Computed values

The etch step (*Ge)(*GeH)2Ge(OCH3) + HCl(g) → (*Ge)(*GeH)GeCl(OCH3) + *GeH2 (HCl breaking the Ge-Ge chain bond) on Ge(110), with one H on each top Ge atom (1.36 nm² cell) was studied in HSE06-D3(BJ)//r²SCAN+rVV10 (remark: r2SCAN+rVV10 missed its lab check on barriers), where its reaction barrier measured from the adsorbed initial state equals 1.97 eV, its barrier height relative to the separated reactants equals 1.61 eV and its reverse activation energy equals 1.08 eV.
Within r²SCAN with half a core hole, an O atom (of a hydroxyl; neighbours In at 2.13 Å (which has 6 O), In at 2.16 Å (6 O); H at 0.985 Å; 0.98 Å from the defect) at interstitial H (charge +1; as a hydroxyl; nearest metals In at 2.5 Å, In at 2.6 Å, In at 2.7 Å, In at 2.7 Å and Ga at 3.2 Å) in amorphous In-Ga oxide (In:Ga = 2:1) (remark: such values missed their lab check; a learned potential made the glass) is found to have a change in oxygen K-edge X-ray absorption onset energy from that of the same atom without the defect of 1.60 eV and a ΔE_centroid (O K-edge XAS, relative to the same atom without the defect) of 1.29 eV.
Within r²SCAN with half a core hole, an O atom (of a hydroxyl; neighbours Ga at 1.91 Å (which has 5 O), Zn at 1.93 Å (4 O); H at 0.984 Å; 0.98 Å from the defect) at interstitial H (charge +1; as a hydroxyl; nearest metals Ga at 2.4 Å, Ga at 2.5 Å, Zn at 2.5 Å, Ga at 2.6 Å and Ga at 3.4 Å) in amorphous GaZnO_x (Ga/Zn = 2/1) (broadening of 1 eV, energy axis shifted so the ZnO peak matches experiment) (remark: such values missed their lab check; a learned potential made the glass; includes a lasting rearrangement of the glass) is found to have an O K-edge XANES onset energy at σ = 0.25 Mb of 534.10 eV, an absorption-weighted mean photon energy ⟨E⟩ at the O K edge from 528 to 548 eV of 540.74 eV, a X-ray absorption peak energy Ep (O K edge, 1st of 4 peaks) of 538.3 eV, an O K-edge XAS peak position (peak 2 of 4) of 540.6 eV, an O K-edge photoabsorption peak location (no. 3 of 4) of 542.6 eV and an O K-edge XANES peak energy (peak 4 of 4) of 546.3 eV.
gaseous AsH(CF3) (name: hydrido(trifluoromethyl)arsenic) was studied in binary-encounter-Bethe (BEB) theory on G0W0 levels//ωB97X-D3(BJ) (remark: not checked against measurements), where its electron energy at which the ionization cross section peaks equals 92 eV.
Within r²SCAN-D4//ωB97X-D3(BJ), the reactant complex of the gas-phase oxidative addition Ru(Me-amd)2(CO) + Si2H6 → Ru(Me-amd)2(SiH3)2(CO) (singlet; Me-amd: N,N'-dimethylacetamidinate) (remark: not checked against measurements) is found to have a H(298 K) − ΣH(free reactants, 298 K) of -111.4 kJ/mol.
S-doped 3C-SiC (F-43m, 7.6×10²⁰ cm⁻³, 1.56% of Si sites substituted) (periodic dopant array, charge state q = 0, cell fixed to the undoped r2SCAN lattice, local symmetry -43m, no SOC) was studied in HSE06 on r²SCAN geometries (remark: not checked against measurements; another form is close in energy, and other methods may prefer it), where its EF − EC (undoped host with the same number of electrons in jellium) equals 0.668 eV.
Within PBEsol (partly with r²SCAN force constants) + T-matrix and Boltzmann transport, substitutional Ba in cubic carbon (#227) (net charge -2 per defect, number density 1 x 10^20/cm^3, scattering by free charge carriers excluded) (remark: the same calculation in r2SCAN missed its lab check on dopants that give free carriers; from a small supercell, whose images affect the defect strongly) is found to have a phonon thermal conductivity at 300 K with the defect's mass mismatch but unchanged force constants of 514 W/(m K) and a lattice thermal conductivity at 300 K with defect scattering from force-constant changes only of 566 W/(m K).
The recoil ejection of N from the surface of initially clean Mo(110) with 7.2 N atoms added per nm² (N recoil perpendicular to and away from the surface, outermost site, 3 N–Mo surface bonds, cell area 0.84 nm², 0 K) was studied in r²SCAN molecular dynamics (remark: this method missed its lab check on differences between elements' cohesive energies), where its recoil energy at the ejection threshold equals 6.61 eV and its ratio of threshold recoil energy to frozen-atom removal energy equals 1.04.
CCCHCHCHCO* dissociation into CHCHCHCC* and CO* on Ir(100) was studied in rev-vdW-DF2, where its d(C–C) at the saddle point for the bond being cleaved equals 1.72 angstrom, its transition-state imaginary-mode wavenumber with immobile slab atoms, sign dropped equals 328 cm^-1, its Bader charge on the adsorbate in the transition state (net) equals -0.73 e and its ΔZPE‡ (forward) equals -0.04 eV.
Within harmonic transition-state theory on RPBE//rev-vdW-DF2, the elementary step HCOOH* → COOH* + H* on C2H5-covered Ru(10-15) with 5.9 preadsorbed C2H5 per nm² (supercell area of 1.35 nm²) (remark: the layer has a lower arrangement that the search missed; the search may have missed a lower arrangement of the layer; any barrier to entering the layer is left out) is found to have a log10 of the reactive sticking probability at 300 °C, assuming no blocking by the layer of -20.1.
Within DFT-r2SCAN, a Ga atom (neighbours O at 1.81, 1.82, 1.84 and 1.92 Å; nearest metal Ga at 2.95 Å; 2.69 Å from the defect) at an O vacancy with two H 3.8 and 4.0 Å away (charge +1; as unbonded H and H on metal; the missing O was bonded to 3 Ga; the metals nearest to the vacant site are Ga at 1.7 Å, Ga at 2.1 Å, Ga at 2.5 Å, Ga at 3.0 Å and Ga at 3.4 Å) in amorphous Ga-Zn oxide (Ga:Zn = 5:1) (remark: a learned potential made the glass; this form is never the stable one in HSE06) is found to have an integrated s spin density within the atom's PAW sphere of -0.002 electrons, a spin-up minus spin-down p occupancy of the atom's PAW sphere of -0.003 electrons and a d-orbital spin population in the atom's PAW sphere of -0.001 electrons.
the gas-phase reaction between WOF4 and SiCl3 yielding WOF3 and SiCl3F by abstraction was studied in ωB97M-V//ωB97X-D3(BJ), where its transmission coefficient κ (Eckart tunneling, highest TS, 100 °C) equals 1.5, its transmission coefficient κ (Eckart tunneling, highest TS, 200 °C) equals 1.3, its transmission coefficient κ (Eckart tunneling, highest TS, 300 °C) equals 1.2 and its transmission coefficient κ (Eckart tunneling, highest TS, 400 °C) equals 1.1.
Within G0W0@ωB97X-D3(BJ)//ωB97X-D3(BJ), gaseous 1,3,5-C6H3F3 (name: 1,3,5-trifluorobenzene) is found to have a binding energy of the occupied level numbered 7 from the HOMO, degenerate sets counted once of 17.0 eV, a binding energy of the occupied level numbered 8 from the HOMO, degenerate sets counted once of 17.5 eV, a binding energy of the occupied level numbered 9 from the HOMO, degenerate sets counted once of 17.8 eV, a binding energy of the occupied level numbered 10 from the HOMO, degenerate sets counted once of 18.6 eV and a binding energy of the occupied level numbered 11 from the HOMO, degenerate sets counted once of 19.7 eV.
Within r²SCAN+rVV10, SnSSe on SnS2 with the S plane at the interface (S-Sn-Se upward), AbC AbC stacking (anion positions in capital letters, lowest plane first, strained to remove the lattice mismatch) (remark: not checked against measurements) is found to have a VB edge position at Γ relative to E_vac on the upper side of -6.233 eV, a VBM weight on layer 1 from the bottom of 0.00 %, a VBM weight on layer 2 from the bottom of 100 %, an EC(M) − E_vac,top of -5.016 eV, a proportion of the conduction-band-edge state localised in layer 1 from the bottom of 27 % and a proportion of the conduction-band-edge state localised in layer 2 from the bottom of 73 %.
Within DFT-r2SCAN, hexagonal palladium silicide (#189) (Fe2P-type crystal, [10-10] tensile test, cell otherwise free to relax) (remark: past the first instability in r2SCAN) is found to have a lateral strain normal to both the tensile axis and [-12-10] at 20% elongation of -15.1 %, a lateral strain normal to both the tensile axis and [-12-10] at 22.5% elongation of -15.9 %, a lateral strain normal to both the tensile axis and [-12-10] at 25% elongation of -16.5 %, a lateral strain normal to both the tensile axis and [-12-10] at 27.5% elongation of -17.0 %, a lateral strain normal to both the tensile axis and [-12-10] at 30% elongation of -17.4 % and a lateral strain normal to both the tensile axis and [-12-10] at 32.5% elongation of -17.7 %.
an As vacancy near the Al2O3/In-terminated InAs(001) interface (at 5.1 Å into InAs off interface 1, the cation-terminated InAs (001) upper face bordering Al2O3, with bonds to 4 In) was studied in HISS (remark: one site in one model; the defect moves or rebonds away from this site; the same calculation in HSE06 missed its lab check), where its effective electron correlation energy, U_eff, of the defect in charge state -2 equals -0.22 eV.
Within DFT-r2SCAN, the recoil ejection of HfCl from the surface of amorphous HfO2 with 6.7 OH per nm², then modified (OH replaced by Cl: 6.7 per nm²) (kick along the outward normal to the group HfCl as a whole with ligands that it shared with its neighbours, which has 3 Hf-O, 3 Hf-Cl and 1 Cl-Hf bonds to the surface and whose Hf lies 3.66 Å below the highest atom, 1.19 nm² cell at 0 K) (remark: a learned potential made the glass) is found to have a mean hafnium-oxygen bond length to the surface before the kick of 1.99 angstrom, a mean hafnium-chlorine bond length to the surface before the kick of 2.76 angstrom, a Cl–Hf bond length to the surface before the recoil of 2.69 angstrom, a Hf-Cl interatomic distance within the group, before the kick of 2.55 angstrom, a pre-recoil total Bader charge of the fragment of 1.85 e and a net Bader charge of the kicked hafnium atom prior to recoil of 2.51 e.
Vacancy-mediated Ta diffusion in hexagonal vanadium aluminum carbide (#194) (substitutional on the Al site, paired with V_Al) was studied in RPBE on r²SCAN geometries (remark: not checked against measurements; activation energies built on it missed their lab check), where its Em in the (001) plane equals 1.18 eV and its peak energy of the highest impurity–vacancy exchange step, measured from the most strongly bound impurity–vacancy pair equals 1.18 eV.
an In adatom on Al(110) was studied in RPBE (remark: the same calculation in r2SCAN+rVV10 missed its lab check on metal adatoms), where its adatom adsorption energy, E_ads = E(slab+atom) − E(slab) − E(atom) equals -2.452 eV.
H transfer from adsorbed CH3CNCH3 to the Ni/Si-terminated NiSi(010) surface (unit cell with b < a < c) to give CH3CNCH2* and H* was studied in rev-vdW-DF2, where its carbon-hydrogen distance in the activated complex (bond being broken) equals 1.60 angstrom, its transition-state imaginary-mode wavenumber with immobile slab atoms, sign dropped equals 794 cm^-1, its Bader charge on the adsorbate in the transition state (net) equals -1.54 e and its ΔZPE‡ (forward) equals -0.16 eV.
Within r²SCAN + one-dimensional multiphonon theory with HSE06 coupling, F at the O position in sinoite (disilicon dinitride oxide) (μ_tot(q = 0) = 1 μB, μ_tot(q = -1) = 0 μB, q = -1 in a metastable atomic configuration) (remark: one charge is never the lowest (negative U); such values missed their lab check badly, and real capture can be far faster) is found to have a direct multiphonon electron capture cross-section at 300 K, charge state 0 of 4e-14 cm².
Pd substituting for one Mo atom at a depth of 1.7 Å in Si-terminated hexagonal MoSi2(10-11) was studied in rev-vdW-DF2, where its signed vertical distance of Pd above the clean slab's top atoms equals -1.87 angstrom, its off-site displacement of Pd equals 0.21 angstrom, its Pd–Si NN distance equals 2.50 angstrom, its q_Bader(Pd) equals -0.63 e and its greatest distance moved by a host atom equals 0.28 angstrom.
Zn-doped InAlP2 (P-4m2, 3.12% of Al sites substituted, 3.4×10²⁰ cm⁻³) (ordered alloy phase, periodic dopants in the neutral charge state, undoped r2SCAN lattice vectors, spin-orbit effects omitted) was studied in LAK on r²SCAN geometries (remark: the same calculation in HSE06 missed its lab check), where its computed doping-induced band gap change between the host-like band edges equals -0.028 eV.
Within PBEsol on HSE06 geometries, Ga on Si's site next to Mg on Si's site in alpha-quartz SiO2 (P3221) (charge 0, spin 1/2, about C1 symmetry) is found to have a spin population summed over all Ga atoms of 0.00 electrons, a spin population summed over all Mg atoms of 0.00 electrons, a spin population summed over all O atoms of 1.00 electrons and a spin population summed over all Si atoms of 0.01 electrons.